{"formula": "HfTa3C2As2", "sg": "P3m1", "case": "neutral C vacancy (next to 6 Ta), 32-atom cell", "xc": "DFT-HSE06", "DOS within ~0.4 eV of E_F [states/eV per atom]": 0.258}
{"formula": "ZnTiO3", "sg": "Cmc21", "xc": "DFT-HSE06", "cell volume per atom [Å^3/atom]": 10.5}